Calculated properties

CoIr3 (I4/mmm)
functional: r²SCAN
occupation n_3d per Co atom: 7.6
occupied Co 3d band center relative to the Fermi level: -2.86 eV
occupation n_5d per Ir atom: 7.9
occupied Ir 5d band center relative to the Fermi level: -3.72 eV

Zr2ZnGa2 (No. 43)
functional: r²SCAN
unscreened intraband plasma energy: 3.49 eV
unscreened plasma energy (minimum over polarisation directions): 2.89 eV
lowest plasmon excitation energy: 15.78 eV
total solar absorptance of an opaque surface: 47 %
T_vis of a 10 nm film: 28 %
width of the hyperbolic region: 0.00 eV